Calculated properties

monoclinic InWO4F in No. 12, neutral missing O atom (v_O) (site 1 of 3), 42-atom cell, from the pure elements | PBEsol | defect formation enthalpy ΔHf 4.50 eV
tetragonal Sr2Cu2SSeF2 in No. 99, neutral Cu-on-Se antisite defect (Cu_Se), 32-atom cell, from the pure elements | r²SCAN+D3(BJ) (remark: doubtful: it includes the strain energy of another functional's geometry) | defect formation enthalpy ΔHf 4.37 eV
monoclinic TiNbO4 in No. 8, neutral missing O atom (v_O) (site 8 of 9), 36-atom cell, from the pure elements | r2SCAN | defect formation enthalpy ΔHf 5.96 eV
trigonal GaBP2 in No. 156, neutral missing Ga atom (v_Ga) (site 2 of 2), 32-atom cell, from the pure elements | LDA (remark: doubtful: it includes the strain energy of another functional's geometry) | defect formation enthalpy ΔHf 1.67 eV
monoclinic Sn3GeSi2 in No. 8, neutral Sn-on-Ge antisite defect (Sn_Ge), 36-atom cell, from the pure elements | r²SCAN+SOC (remark: doubtful: it includes the strain energy of another functional's geometry) | defect formation enthalpy ΔHf 0.07 eV
tetragonal AuAg5Te8 in No. 82, neutral Au interstitial (Au_i), 28-atom cell, from the pure elements | LDA (remark: doubtful: it includes the strain energy of another functional's geometry) | defect formation enthalpy ΔHf 0.44 eV
monoclinic ScAu4 in No. 12, neutral missing Sc atom (v_Sc), 30-atom cell, Sc-rich | MACE-MPA-0 (machine-learned potential) | defect formation enthalpy ΔHf 3.04 eV
hexagonal Co3Ni in No. 194, neutral interstitial H (H_i), 24-atom cell, Co-rich | PET-OMat-S (machine-learned potential) | defect formation enthalpy ΔHf 0.10 eV
Hf2SnSe6, neutral Se-on-Sn antisite in a sheet, 36-atom cell, from the pure elements | r2SCAN | defect formation enthalpy ΔHf 1.76 eV
orthorhombic Nb5WC2N4 in No. 44, neutral missing Nb atom (v_Nb) (site 3 of 3), 24-atom cell, from the pure elements | r²SCAN+SOC (remark: doubtful: it includes the strain energy of another functional's geometry) | defect formation enthalpy ΔHf 5.24 eV
trigonal Ba3Ti2PbO9 in No. 164, neutral missing O atom (v_O) (next to 1 Pb and 1 Ti), 30-atom cell, from the pure elements | HSE06 | defect formation enthalpy ΔHf 1.57 eV
ZrTi2Sn2S10 in P3m1, neutral Li interstitial, 45-atom cell, from the pure elements | rVV10 | defect formation enthalpy ΔHf -1.87 eV